formula; space group; theory; result
Al4As2Se3; P1; r2SCAN+rVV10; "density 3.81 g/cm³; energy above competing phases 9 meV/atom; cohesive energy 4.06 eV/atom"
Mn2Nb5O4; I4/mmm; r²SCAN; "shear modulus 139 GPa; Young's modulus 351 GPa"
Co₄Fe₃Ti₂Si₃; P3̄m1; r²SCAN; magnetic moment 0.67 μB/atom
CoAlB₃O₈H; P2₁/m; r²SCAN; bulk modulus 234 GPa
VTi₂NaN₄; R3̄m; PBEsol; formation energy -1.33 eV/atom
NbNiYO₅; P1; r2SCAN+U; calculated least direct gap 1.64 eV
Cu₂Ba₂Se₃; R3̄m; r²SCAN; volume 26.3 Å³/atom
BaY3InSi2; Pmmm; r²SCAN; volume 28.5 Å³/atom